DFT results

MACE-MPA-0 (machine-learned potential) predicts that HfZn8 [I4/mmm] has a Voigt–Reuss–Hill shear modulus of 34.28 GPa, a Young's modulus E in the Hill approximation of 91.08 GPa, a C11 of 132.6 GPa, a C12 of 60.78 GPa, a C13 of 67.78 GPa and a C33 of 139.9 GPa.
PET-OMAD-S (machine-learned potential) predicts that Hf3CuC [Cmcm] has a Voigt–Reuss–Hill shear modulus of 65.01 GPa, a Young's modulus E in the Hill approximation of 168.5 GPa, a ν_H of 0.296, a longitudinal wave velocity of the polycrystalline aggregate of 4.219 km/s, a S-wave velocity of the polycrystalline material of 2.272 km/s and a Debye temperature Θ_D from the average sound velocity of 299.0 K.
PET-OMat-S (machine-learned potential) gives Nb2Co5Ir [I4/mmm, No. 139] a Voigt–Reuss–Hill shear modulus of 125.3 GPa, a Young's modulus E in the Hill approximation of 316.2 GPa, a highest phonon frequency at q = 0 for the cell used in the calculation of 258.9 1/cm, an alloy formation enthalpy from the Pm-3m parent compounds NbIr3 and NbCo3 of 6.689 meV atom⁻¹, a ν_H of 0.262 and a longitudinal wave velocity of the polycrystalline aggregate of 5.954 km/s.
MACE-MPA-0 (machine-learned potential) gives ScAl5As5Se [P1, No. 1] a Voigt–Reuss–Hill shear modulus of 41.45 GPa, a Young's modulus E in the Hill approximation of 105.8 GPa, a highest phonon frequency at q = 0 for the cell used in the calculation of 277.4 1/cm, an alloy formation enthalpy from the C2/m parent compounds Sc6As5Se and Al6As5Se of 50.92 meV atom⁻¹, a ν_H of 0.276 and a longitudinal wave velocity of the polycrystalline aggregate of 5.388 km/s.
EAM (force field) predicts that Au7Ag2 [P-31m, No. 162] has a Voigt–Reuss–Hill shear modulus of 30.69 GPa, a Young's modulus E in the Hill approximation of 86.31 GPa, a C11 of 205.4 GPa, a C12 of 132.4 GPa, a C13 of 121.6 GPa and a C33 of 216.1 GPa.
MACE-MPA-0 (machine-learned potential) predicts that Ca4Mg5Sc [P4/mmm] has a Voigt–Reuss–Hill shear modulus of 16.55 GPa, a Young's modulus E in the Hill approximation of 41.42 GPa, a C11 of 38.67 GPa, a C12 of 21.44 GPa, a C13 of 23.07 GPa and a C33 of 37.64 GPa.
PET-OMat-S (machine-learned potential) predicts that CoNiW2P4 [P-3m1, No. 164] has a Voigt–Reuss–Hill shear modulus of 105.8 GPa, a Young's modulus E in the Hill approximation of 267.8 GPa, a C11 of 296.2 GPa, a C12 of 109.6 GPa, a C13 of 146.8 GPa and a C33 of 319.2 GPa.
SevenNet-0 (machine-learned potential) gives AgAuPdSn [P3m1] a Voigt–Reuss–Hill shear modulus of 8.38 GPa, a Young's modulus E in the Hill approximation of 24.45 GPa, a C11 of 104.8 GPa, a C12 of 91.07 GPa, a C13 of 91.37 GPa and a C33 of 145.4 GPa.
PBEsol predicts that CsHO [Cmc21] has a Voigt–Reuss–Hill shear modulus of 11.50 GPa, a Young's modulus E in the Hill approximation of 29.73 GPa, a ν_H of 0.293, a longitudinal wave velocity of the polycrystalline aggregate of 2.878 km/s, a S-wave velocity of the polycrystalline material of 1.557 km/s and a Debye temperature Θ_D from the average sound velocity of 199.3 K.
MACE-MPA-0 (machine-learned potential) gives SrZrPd2 [P4/mmm, No. 123] a Voigt–Reuss–Hill shear modulus of 29.89 GPa, a Young's modulus E in the Hill approximation of 77.80 GPa, a C11 of 110.1 GPa, a C12 of 58.53 GPa, a C13 of 35.95 GPa and a C33 of 109.1 GPa.
SevenNet-0 (machine-learned potential) gives TiNb3NiCu3 [Pmm2, No. 25] (remark: doubtful: it relaxed to a cell whose proportions differ from the given one's by over 8%) a Voigt–Reuss–Hill shear modulus of 26.56 GPa, a Young's modulus E in the Hill approximation of 75.94 GPa, a highest phonon frequency at q = 0 for the cell used in the calculation of 245.0 1/cm, a ν_H of 0.429, a longitudinal wave velocity of the polycrystalline aggregate of 5.154 km/s and a S-wave velocity of the polycrystalline material of 1.812 km/s.
PET-OMAD-S (machine-learned potential) predicts that In3Ga5Al2P6As4 [C2, No. 5] has a Voigt–Reuss–Hill shear modulus of 35.13 GPa, a Young's modulus E in the Hill approximation of 90.01 GPa, a highest phonon frequency at q = 0 for the cell used in the calculation of 377.7 1/cm, an alloy formation enthalpy from the I-4m2 parent compounds In4AlP3As2 and Ga4AlP3As2 of 12.04 meV atom⁻¹, a ν_H of 0.281 and an empirically predicted hardness H_V of 5.305 GPa.
PET-OMat-S (machine-learned potential) predicts that CaTi2Ga4 [I4/mmm, No. 139] has a Voigt–Reuss–Hill shear modulus of 52.15 GPa, a Young's modulus E in the Hill approximation of 127.3 GPa, a C11 of 136.6 GPa, a C12 of 64.26 GPa, a C13 of 36.03 GPa and a C33 of 139.6 GPa.
MACE-MPA-0 (machine-learned potential) predicts that Ta5TiFe2 [P-4m2] has a Voigt–Reuss–Hill shear modulus of 47.40 GPa, a Young's modulus E in the Hill approximation of 128.3 GPa, a highest phonon frequency at q = 0 for the cell used in the calculation of 142.8 1/cm, an alloy formation enthalpy from the Pm-3n parent compounds Ta3Fe and Ti3Fe of -1.474 meV atom⁻¹, a ν_H of 0.353 and a longitudinal wave velocity of the polycrystalline aggregate of 3.881 km/s.
SevenNet-l3i5 (machine-learned potential) gives Zn3PbS4 [Pm-3m, No. 221] a Voigt–Reuss–Hill shear modulus of 30.93 GPa, a Young's modulus E in the Hill approximation of 81.54 GPa, a highest phonon frequency at q = 0 for the cell used in the calculation of 267.9 1/cm, a ν_H of 0.318, a longitudinal wave velocity of the polycrystalline aggregate of 4.537 km/s and a S-wave velocity of the polycrystalline material of 2.343 km/s.
r2SCAN predicts that Mg6Te5Se [C2/m, No. 12] has a Voigt–Reuss–Hill shear modulus of 35.17 GPa, a Young's modulus E in the Hill approximation of 86.05 GPa, an alloy formation enthalpy from the Fm-3m parent compounds MgSe and MgTe of 15.43 meV atom⁻¹, a ν_H of 0.223, a longitudinal wave velocity of the polycrystalline aggregate of 4.577 km/s and a S-wave velocity of the polycrystalline material of 2.733 km/s.